## clean (100) surface of germanium with p(2×2) ordering of buckled dimers, intact adsorbed Hf(NMe2)4, surface coverage 0.78 nm⁻²
r²SCAN on r²SCAN+rVV10 geometries results
ΔVL on adsorption with respect to the adsorbate-free substrate: -1.28 eV

## the gas-phase ligand exchange IrCl(CO)3 + Si2H6 → IrH(CO)3 + SiH3SiH2Cl
ωB97M-V//ωB97X-D3(BJ) results
Eckart tunnelling correction κ for the highest-energy TS at 100 °C: 1
Eckart tunnelling correction κ for the highest-energy TS at 200 °C: 1
Eckart tunnelling correction κ for the highest-energy TS at 300 °C: 1
Eckart tunnelling correction κ for the highest-energy TS at 400 °C: 1

## 3C-SiC (F-43m), O on C's site, net spin 0 μB at charge +2 and 1 μB at charge +1
HISS results
remark: this method missed its lab check
transition level ε(+2/+1) measured from the VBM: 2.41 eV
transition level ε(+2/+1) measured down from the CBM: 0.34 eV

## reaction MoH2(EtCp)2* → MoH2(cyclo[C(CH2CH2)CHCHCHCH])(EtCp)* + H* on Mo(110) precovered with 9.1 NH per nm², lateral cell area: 1.75 nm²
harmonic transition-state theory on optB88-vdW//rev-vdW-DF2 results
remark: the same calculation in rev-vdW-DF2 missed its lab check on clean surfaces' barriers; the layer has a lower arrangement that the search missed; the program warned about an electronic state; the layer rearranges into a higher form than its reference, and a lower one may exist; may be too fast, as any rise to the separated fragments isn't counted
log10 γ (reaction probability per gas-phase collision with the surface, no blocking by the layer, 300 °C): 0.0